{"formula": "AuPt₂Sr₆", "sg": "P3̄1m", "case": "(112̄0) facet, 3.7 Å thick", "xc": "HSE", "remark": "doubtful: it includes the strain energy of another functional's geometry", "surface energy γ [J m-2]": 0.60}
{"formula": "ordered HfAs₀.₅P₀.₅", "sg": "P6₃/mmc", "case": "(112̄0) facet, 9.2 Å thick", "xc": "HSE", "vacuum work function [eV]": 3.87}
{"formula": "ordered Mg₀.₄Cd₀.₂Zn₀.₄Se", "sg": "R3m", "case": "(112̄0) facet, 8.2 Å thick", "xc": "r²SCAN", "EA [eV]": 3.61}
{"formula": "Ti₄SiN₂", "sg": "Cmcm", "xc": "PET-OMAD-S (machine-learned potential)", "G_VRH [GPa]": 107.2, "polycrystalline Young's modulus (Hill) [GPa]": 270.8, "Poisson's ratio (Voigt–Reuss–Hill average)": 0.262, "polycrystalline longitudinal elastic wave velocity vl [km s⁻¹]": 8.181, "polycrystalline shear wave velocity [km s⁻¹]": 4.643, "Debye temperature from elastic constants [K]": 675.0}